First-principles data

B2 K2 Mn1 O6 (R-3m) | r2SCAN+rVV10 | ΔHf: -2.34 eV atom⁻¹
WOsPt (Pnma) | r2SCAN | energy relative to competing phases: 81 meV per atom | cohesive energy: 7.37 eV atom⁻¹ | DOS(EF): 0.51 per eV per atom
TeO2 (P42/mbc) | HSE06 | total magnetic moment per atom: 0.00 μB/atom
CsKBi4 (P-6m2) | r2SCAN | density: 7.39 g/cm^3 | energy relative to competing phases: 29 meV per atom | cohesive energy: 2.10 eV atom⁻¹ | DOS(EF): 0.48 per eV per atom
F11 Hg2 Sc2 Tl3 (C2/m), treated as non-magnetic | r2SCAN+rVV10 | density: 6.55 g/cm^3 | cohesive energy: 4.30 eV atom⁻¹
Be2 Cl3 H1 (P-31m) | HSE06 | calculated minimum vertical gap between the valence and conduction bands: 7.32 eV
H1 K1 Mn2 O4 (P-1) | r2SCAN+U+rVV10 | V/N: 11.0 Å3/atom
Bi1 Ti1 Zr1 (I4/mmm) | r2SCAN | modulus of rigidity: 26 GPa | modulus of elasticity in tension: 72 GPa
nickel sesquioxide (R-3c) | r2SCAN+U | total magnetic moment per atom: 1.20 μB/atom
Co2 Dy1 Ge2 (I4/mmm) | PBE | V/N: 15.8 Å3/atom
Gd1 Pd2 Sn1 (Fm-3m) | r2SCAN | maximum magnetic moment on an individual atom: 7.06 Bohr magnetons | magnetic polarization J: 0.00 T | unsigned degree of spin polarisation at EF: 0.0 % | energy by which FM order is favored over the best competing order: -5 meV per magnetic atom
Be1 Li1 P1 (P4/nmm) | r2SCAN | density: 1.99 g/cm^3 | energy relative to competing phases: -127 meV per atom | cohesive energy: 3.59 eV atom⁻¹; vs measured: density = 1.98 g/cm³ (anti-PbFCl type)